Calculated properties

tetragonal potassium azide, temperature: 300, bands: hse06, carriers: holes, doping: 19 by AMSET (r²SCAN's bands fitted to HSE06's, with spin-orbit coupling) => Seebeck coefficient with 10¹⁹ holes per cm³ at 300 K by AMSET 396 μV/K, peak power factor with holes at 300 K by AMSET 4.7 μW/(cm K²), peak figure of merit with holes at 300 K for an assumed lattice 0.11
orthorhombic BeICl (Cmmm), temperature: 300, bands: hse06, carriers: holes, doping: 19 by AMSET (r²SCAN's bands fitted to HSE06's, with spin-orbit coupling) => Seebeck coefficient with 10¹⁹ holes per cm³ at 300 K by AMSET 380 μV/K, peak power factor with holes at 300 K by AMSET 5.1 μW/(cm K²), peak power factor with holes at 300 K by AMSET along the best axis 9.9 μW/(cm K²), ratio of the best axis's peak power factor with holes at 300 K by AMSET to the worst axis's at that doping 37.5, peak figure of merit with holes at 300 K for an assumed lattice 0.13